Computed values

Formula	Space group	Case	Method	Remark	Result
monoclinic ZrO2	P21/c	Al on Zr's site next to interstitial H, charge -2, atom: Zr with 1 H at 1.96 Å and 7 O at 2.10 to 2.34 Å, 2.0 Å from the defect	r²SCAN ΔSCF	such values missed their lab check, which had only other elements	Zr 3d XPS chemical shift relative to the defect-free host -0.72 eV; initial-state Zr 3d binding-energy shift with respect to the pristine crystal -0.53 eV; ΔE$_B$(Zr 3d) due to final-state effects (vs. the pristine host) -0.19 eV
HfZrO4	Pc	S on O's site, polar orthorhombic phase, Hf and Zr in alternate (001) planes, charge 0, on the O site with 2 Hf at 2.04 to 2.14 Å and 1 Zr at 2.17 Å, atom: Zr with 6 O at 2.03 to 2.34 Å and 1 S at 2.50 Å, 2.5 Å from the defect	HSE06 ΔSCF on r²SCAN geometries	such values missed their lab check, which had only other elements	Zr 3d XPS chemical shift relative to the defect-free host -0.40 eV
zircon (O$_4$SiZr)	-	oxygen monovacancy, charge 0, atom: Zr with 7 O at 2.11 to 2.28 Å, 2.3 Å from the defect	r²SCAN ΔSCF	such values missed their lab check, which had only other elements	Zr 3d XPS chemical shift relative to the defect-free host -0.51 eV; initial-state Zr 3d binding-energy shift with respect to the pristine crystal -0.18 eV; ΔE$_B$(Zr 3d) due to final-state effects (vs. the pristine host) -0.33 eV
interface model of orthorhombic Hf$_{0.5}$Zr$_{0.5}$O$_2$(100) on a-SiO$_2$	-	Zr atom (bonded to 7 O at 2.03 to 2.50 Å; 3.0 Å from the defect's centre; 3.6 Å into the orthorhombic Hf0.5Zr0.5O2 from the interface) at interstitial H (charge +1; 4.0 Å into the orthorhombic Hf0.5Zr0.5O2 from the interface) in a stack	r²SCAN ΔSCF on HSE06 geometries	atoms' shifts narrowly missed their lab check; one small model of the interface; the alloy is an ordered stand-in	core-level Zr 3d binding-energy shift (relative to the mean line inside the orthorhombic Hf0.5Zr0.5O2 without the defect) 0.07 eV
a-ZrO$_2$-coated a-Al$_2$O$_3$	-	Zr atom (bonded to 6 O at 1.99 to 2.61 Å; 2.2 Å from the defect's centre; 0.6 Å into the amorphous ZrO2 from the interface) at an O vacancy (charge +2; 0.3 Å into the amorphous Al2O3 from the interface) in a stack	PBEsol ΔSCF on HSE06 geometries	atoms' shifts narrowly missed their lab check; one small model of the interface; includes a wider rearrangement of the stack; atoms move off their sites; the defect has rebonded away from its first site; not converged with the cell's size	ΔBE (Zr 3d, same atom, with defect minus without) 0.52 eV; Zr 3d chemical shift due to initial-state effects, relative to the same atom in the defect-free system 0.56 eV
α-quartz O$_2$Si	-	complex of zirconium replacing silicon and arsenic replacing silicon, charge +1, atom: Zr with 4 O at 1.92 to 2.02 Å, part of the defect	PBEsol ΔSCF on r²SCAN geometries	such values missed their lab check, which had only other elements	Zr 3d XPS chemical shift vs. Zr on the Si site (q = 0) 1.12 eV
amorphous ZrO$_2$ sandwiched between TiN(001) electrodes with 5.2 additional O atoms/nm²	-	Zr atom (bonded to 7 O at 2.06 to 2.34 Å and 1 N at 2.64 Å; 2.5 Å into the amorphous ZrO2 from the electrode's outer plane) in a stack	r²SCAN ΔSCF	atoms' shifts narrowly missed their lab check; one small model of the interface; the shift's zero is unsure by a few tenths of an eV	E$_B$ − ⟨E$_B$⟩ for Zr 3d (average taken in amorphous ZrO$_2$, 3–5.5 Å from the metal) -0.15 eV